Computed values

1. SOCl2 adsorbed on Si(100)-(2×1), with one Cl on each dimer atom, coverage 0.85 per nm², intact: RPBE-D3//r²SCAN+rVV10 (remark: not checked against measurements; at best metastable, as a reacted form is lower in r2SCAN+rVV10) adsorption energy (negative if bound) -0.25 eV
2. free-standing (011)-oriented film of polar orthorhombic HfO2 (Pmn21, 2 cation layers thick), indexed on a 3.4 × 5.1 × 3.8 Å cell, bare, faces named by its polarization as cut: PBEsol on r²SCAN+rVV10 geometries (remark: not checked against measurements) parent bulk phase energy with the monoclinic (P21/c) bulk set to zero 115.1 meV per cation
3. Mo(100) with one Mo atom 3.0 Å below the surface replaced by C, C relaxes off the site: r²SCAN+rVV10 on rescaled rev-vdW-DF2 geometries (remark: the same calculation in rev-vdW-DF2 missed its lab check on pure metals) substitutional incorporation energy (C supplied by gaseous CH4 minus 2 H2, displaced Mo going to crystalline Mo) 3.94 eV, E_seg (vs. equivalent site 4.6 Å deep, negative when this site is preferred) -0.23 eV
4. chd ligand loss on Ru(0001) (RuO(chd)* → RuO* + chd*), chd: 1,3-cyclohexadiene: optB88-vdW//rev-vdW-DF2 (remark: the same calculation in rev-vdW-DF2 missed its lab check; the barrier may be far too high, as the path may not begin at the reactant's lowest pose; only an estimate, as no saddle converged) intrinsic activation energy of the surface step, from the adsorbed reactant 1.49 eV
5. gas-phase reaction Zr(vinyl)Cl3 → ZrHCl3 + C2H2: r²SCAN-D4//PBE0-D3(BJ) (remark: not checked against measurements; the saddle lies below the separated products) one-step enthalpic barrier at 298 K 176.3 kJ/mol
6. gas-phase dissociative electron attachment e⁻ + AlCl(SMe) → AlCl⁻ + SMe: PBE0-D3(BJ)//ωB97X-D3(BJ) (remark: not checked against measurements) minimum energy thermochemically required for the reaction at 0 K 1.62 eV
7. α-cristobalite SiO2(101) slab terminated by 4.9 single Si–OH groups per nm² of surface, etch step (*O)3Ti(OH) + HCl(g) → (*O)3TiCl + H2O(g) (HCl replacing OH; Ti in place of the reacting Si atom), 1.63 nm² cell: r²SCAN+rVV10 (remark: the saddle covers only a later part of the step; so low a frequency is only rough) lower limit for the imaginary reaction-coordinate frequency of the activated complex 88 1/cm
8. Nb2InC MAX phase (space group P63/mmc), r2SCAN structure: r²SCAN + spin-orbit coupling + Boltzmann transport with a constant mean free path (remark: not checked against measurements) [ρ(B) − ρ(0)]/ρ(0) (orbital, B ⊥ J, mean of three axes, Bλ = 100 T nm) 1.5 %, [ρ(B) − ρ(0)]/ρ(0) (orbital, B ⊥ J, mean of three axes, Bλ = 1000 T nm) 45 %, orbital Δρ∥/ρ0 averaged over three axes at Bℓ = 100 T·nm 0.40 %, orbital Δρ∥/ρ0 averaged over three axes at Bℓ = 1000 T·nm 11 %